First-principles data

According to PW6B95-D3(BJ)//ωB97X-D3(BJ), gas-phase ligand exchange between WF6 and Al(C2H5)3 to form W(C2H5)F5 and Al(C2H5)2F (remark: not checked against measurements) has a 298 K reaction enthalpy of -52.3 kJ/mol.
At the optB88-vdW//rev-vdW-DF2 level, the dissociation of adsorbed Al(CH3CH(CH3)O)Cl into Al(CH3CH(CH3)O)* and Cl* on Al-terminated γ-TiAl(110) (remark: the same calculation in rev-vdW-DF2 missed its lab check) shows an energy barrier for the surface reaction from the adsorbed initial state of 0.87 eV.
At the LDA on r²SCAN+rVV10 geometries level, an M-phase (P21/c) ZrO2 (011) film with 8 layers of metal ions and vacuum on both sides (with 3 × (O replaced by 2 F) on each face per 38 Å² cell) (remark: not checked against measurements) shows an E_surf (mean of both faces, relative to the crystal and free HF and H2O at 0 K) of -0.87 J m-2, an energy with respect to the bulk monoclinic (P21/c) phase and isolated HF and H2O molecules at 0 K of -257.5 meV per cation, an E_sub per substitution of 2 F for one O on the pristine slab, using HF and producing H2O (negative when energetically favoured) of -2.020 eV and a magnitude of the vacuum-level offset between the two faces of 0.00 eV.
At the HISS level, a vacancy of Si next to a vacancy of Si in diamond cubic Si (Fd-3m) (net spin 1 μB at charge -1 and 0 μB at charge -2) (remark: the spin is unsure; may be a broken-symmetry spin state; such values missed their lab check) shows a relaxation energy in charge state -1, from the equilibrium geometry of charge state -2 of 0.17 eV, a Huang–Rhys factor S for relaxation in charge state -1 from the geometry of charge state -2 of 13, an effective mode energy in charge state -1, one-dimensional -1/-2 configuration coordinate of 13 meV, a relaxation energy in charge state -2, from the equilibrium geometry of charge state -1 of 0.25 eV, a Huang–Rhys factor S for relaxation in charge state -2 from the geometry of charge state -1 of 17 and an effective mode energy in charge state -2, one-dimensional -1/-2 configuration coordinate of 15 meV.
According to DD-r²SCAN, the H-C pair (H_i–C_O) in sapphire (aluminum(III) oxide) (in its lowest form at each charge) (remark: not checked against measurements) has a relaxation volume at charge -1, Fermi level at the top of the valence band of 8.0 Å³, a relaxation volume (charge state -1, electron reservoir at the CBM) of -0.1 Å³, a slope of defect formation energy vs. (001) biaxial tensile strain, charge state -1, Fermi level at VBM of -282 meV/%, a rate of change of the formation energy with uniaxial-stress tensile strain along [100], q = -1, Fermi energy at the valence band edge, lowest value over orientations of -105 meV/% and a maximum strain derivative of the defect formation energy over orientations, uniaxial tension along [100], charge state -1, Fermi level at the VBM of -94 meV/%.
At the HSE06 (partly with r²SCAN force constants) + T-matrix and Boltzmann transport level, C replacing B in zinc-blende boron monophosphide (neutral, 1 unpaired electron, 1e20 defects/cm³, 300 K, relaxation-time approximation) (remark: the same calculation in r2SCAN missed its lab check; leaves out scattering by the defect's spin or reorientation; from a small supercell, whose images affect the defect strongly) shows a phonon frequency at 50% cumulative lattice thermal conductivity of 5.4 THz and a MFP below which phonons contribute 50% of the lattice thermal conductivity of 610 nm.
At the PBE0-D3(BJ)//ωB97X-D3(BJ) level, the gas-phase dissociative ionization e⁻ + (SiF3)2O → SiF3O⁺ + SiF3 + 2 e⁻ (parent molecule: hexafluorodisiloxane) (remark: not checked against measurements) shows a thermochemical threshold at 0 K of 18.75 eV.
According to r2SCAN, diffusion of the Al vacancy along the (211) twin boundary in θ-CuAl2 (remark: not checked against measurements) has a segregation energy of the defect from the CuAl2 lattice interior (negative = trapped at the boundary) of -0.56 eV.
At the LAK + Landauer transport level, the fcc Ir(111) / 12.1 Cl atoms per nm² / fcc Ir(111) junction (listed from the bottom up, close-packed rows parallel, the two leads twinned) (remark: the same calculation in r2SCAN missed its lab check on sharp joins of pure metals; an idealized interface; tunneling, so only an order of magnitude) shows a RA product of 115 fΩ m², an average electron reflection coefficient of 99.5 % and a Landauer conductance per unit cross-sectional area of 0.008622 ×10¹⁵ S/m².
According to ωB97X-D3(BJ), gaseous WH2F3⁻ (singlet, anion of: trifluorodihydridotungsten) (remark: a ground state's spin is unsure) has a distance between the central W atom and a coordinating H atom of 1.718 Å, a distance from the W centre to the nearest ligand F atom of 1.878 Å, a maximum centre-to-ligand W–F distance of 1.986 Å, a narrowest F–W–F angle of 88 deg, a widest F–W–F angle of 176 deg and a smallest F–W–H bond angle of 91 deg.
At the RPBE on rev-vdW-DF2 geometries level, single Al atom on freestanding pristine monolayer 1H-NbS2 (remark: not checked against measurements) shows a barrier to cross the sheet from its landing position of 2.75 eV.
According to HSE06, Al replacing Sc in cubic scandium sesquioxide (Ia-3) (in its lowest form at each charge) (remark: not checked against measurements) has a (-1/0) thermodynamic transition level above the valence band edge of 5.59 eV, a pressure coefficient of the energy separation from the VBM up to the (0/-1) level of 18 meV/GPa and a pressure coefficient of EC − ε(0/-1) of -10 meV/GPa.